Simulation summary

formula, symmetry, case, functional, remark, result
ordered GeTe0.75Se0.25, "R3m, #160", -, DFT (r2SCAN), -, shear modulus (VRH average) 22.46 GPa; aggregate Young's modulus Y (VRH) 54.68 GPa; elastic stiffness coefficient c11 88.13 GPa; elastic stiffness coefficient c12 21.23 GPa; elastic stiffness coefficient c13 20.83 GPa
MnIrSi, Pnma, -, DFT (PBE), -, net magnetic moment μ 1.17 μ_B/atom
Hf2KO6Y, "P4/mmm, #123", lattice fixed to that of KLaHf2O6, DFT (PBEsol), -, computed band-gap energy 3.05 eV
C2Ge2Si3Ta, "P3m1, #156", -, GFN1-xTB (tight binding), -, mean atomic volume 14.6 Å3/atom
sudburyite (PdSb), -, "biaxially strained by +4.5% in the (10-10) plane, cell otherwise fixed", DFT (PBE), -, avg. NN distance r_NN 2.846 Å; d_min(Sb–first shell) 2.846 Å; maximum distance from Sb to its first-shell neighbors 2.867 Å
Hf2O8SnZr, "Pmm2, #25", -, DFT (PBE), -, formation energy from the elements -2.98 eV/atom
AlSb, "P6_3/mmc, #194", -, DFT (PBEsol), -, density of states N(E) averaged over approximately E_F ± 0.2 eV 0.587 states/eV per atom
Cu2H2OS, "Pm, #6", (001)-plane biaxial strain: +1.6%, DFT (PBE), -, strain energy 0.842 meV/atom; half-trace of the in-plane stress tensor (compression negative) 0.775 GPa
rock-salt PSc, -, -, SevenNet-0 (machine-learned potential), -, B_0 92 GPa
MgZnO2, P3m1, -1% biaxial strain in the (10-10) plane, GLLB-SC, doubtful, hole effective mass (harmonic mean over directions) 0.992 mₑ
Sc4AlN5, C2/m, -, DFT (PBE), -, mean atomic volume 11.0 Å3/atom
C3NbTaTi, "P3m1, #156", -, DFT (PBEsol), -, mean atomic volume 10.6 Å3/atom